Computed values

* Sr19SiO20 [P21], neutral Sr vacancy, Sr-rich: r2SCAN meta-GGA defect formation energy 0.17 eV
* B₃O₆Ti [#176]: r2SCAN meta-GGA largest atomic moment 0.43 μB, magnetisation 0.00 T, lead of parallel spins over the best other order -26 meV per magnetic atom
* CuKO₂ [#63]: r2SCAN meta-GGA energy of formation -1.16 eV per atom
* CdTe₂Zn [#122]: HSE06 hybrid DFT calculated band gap 1.79 eV
* Ag₁₄AuGa₆In₇O₂₈ [#2]: r2SCANh calculated band gap 1.47 eV
* BaO₂Zn(130) slab [#63]: r2SCAN meta-GGA adsorption energy of whole H2 in r2SCAN -0.17 eV
* Al₄HfS₈ [#10]: r2SCAN meta-GGA electronic permittivity by r2SCAN 5.20
* GdPb₁₁SbTe₁₇(120) slab [#1]: r2SCAN+rVV10 surface energy 0.40 J/m²
* Be₄N₄Zr [#15]: r2SCAN meta-GGA shear modulus 124 GPa, Young's modulus 307 GPa
* InLuSe₂ [#166]: r2SCAN+rVV10 shear modulus 27 GPa, Young's modulus 67 GPa
* Ba3Mg4Ru2 [I4/mcm]: HSE06 hybrid DFT calculated band gap 0.00 eV
* Ag₈Al₅F₂₈K₂Mn [#3]: r2SCAN+rVV10 (remark: the magnetic order is undecided) largest atomic moment 3.30 μB, magnetisation 0.08 T, lead of parallel spins over the best other order 0.0 meV per magnetic atom